Calculated properties

Formula & Symmetry & Theory & Remark & Electron effective mass [m_e] \\
\hline
tetragonal CuMg$_{2}$AlS$_{4}$ & I$\bar{4}$ & r2SCAN+D4 & - & 0.28 \\
monoclinic CaBiS$_{2}$Br & C2/m & r2SCAN & - & 0.41 \\
rhombohedral CsBrI$_{2}$ & R$\bar{3}$m & OFR2 & - & 0.70 \\
tetragonal ordered RbMgAs$_{0.5}$Sb$_{0.5}$ & P4mm & WC & - & 0.13 \\
rhombohedral CuGePO & R3m & r2SCAN+SOC & - & 0.19 \\
Ga8TeSe7 & P3m1 & MVS & - & 0.52 \\
tetragonal ordered Rb$_{0.5}$Na$_{0.5}$MgSb & P4mm & SG4 & - & 0.14 \\
trigonal ScAlPAs & P3m1 & PBEsol & - & 0.69 \\
tetragonal NaGaSnO$_{4}$ & I$\bar{4}$ & LDA & - & 0.37 \\
cubic Cs$_{2}$SrMnBr$_{6}$ & Fm$\bar{3}$m & MS0 & doubtful & 1.93 \\
rhombohedral Cd$_{2}$Be$_{3}$S$_{3}$Se$_{2}$ & R3m & r2SCAN & - & 0.24 \\
monoclinic ordered SrCaCdAsSb$_{0.5}$P$_{0.5}$ & Cm & SOGGA & doubtful & 0.11 \\
triclinic In$_{4}$AlGaP$_{2}$Sb$_{4}$ & P1 & r2SCAN & - & 0.04 \\
orthorhombic Pb$_{4}$O$_{2}$F$_{2}$IBr & Cmm2 & HSEsol & - & 0.31 \\
orthorhombic Sc$_{4}$Se$_{3}$SCl$_{4}$ & Fmm2 & r2SCAN+D3(BJ) & - & 1.95 \\
Cs2Au2TiS4 & C222 & TASK & - & 0.74 \\
tetragonal InB$_{3}$N$_{4}$ & P$\bar{4}$m2 & mBEEF & - & 0.57 \\
BaNb2O6 & P4/mmm & PBEsol & doubtful & 0.38 \\
monoclinic PtSnSeS$_{2}$ & C2/m & r2SCAN+rVV10 & doubtful & 0.36 \\
AgScSiSe4 & I-4 & r2SCAN+SOC & - & 0.79 \\
Ba2PbSiSe6 & C2 & r2SCAN & - & 0.28 \\
monoclinic ordered SrCaSi$_{0.5}$Ge$_{0.5}$O$_{4}$ & C2 & PBEsol & - & 0.42 \\
tetragonal ordered Mg$_{0.5}$Hg$_{0.5}$GeP$_{2}$ & I$\bar{4}$ & AM05 & - & 0.09 \\
rhombohedral MnHfO$_{3}$ & R$\bar{3}$ & r2SCAN & doubtful & 0.62 \\
monoclinic Li$_{2}$YScI$_{8}$ & C2/m & r2SCAN+D3(BJ) & doubtful & 1.06 \\
CuTaO3 & R-3 & mTASK & - & 1.82 \\
monoclinic ScAsO$_{4}$ & P2/c & PBEsol & - & 0.85 \\
monoclinic Cs$_{2}$H$_{2}$SSe & Pm & r2SCAN & - & 0.41 \\
monoclinic ordered In$_{0.5}$Ga$_{0.5}$S$_{0.5}$Se$_{0.5}$ & Cm & optB88-vdW & - & 0.10 \\
cubic CsRbNaAlH$_{6}$ & F$\bar{4}$3m & HLE17 & - & 0.45 \\
monoclinic ordered BaAgBiSe$_{2.5}$S$_{0.5}$ & Pm & PBEsol & - & 0.29 \\
monoclinic ordered CuAlSe$_{0.5}$S$_{0.5}$Te & C2 & HSE06 & - & 0.22 \\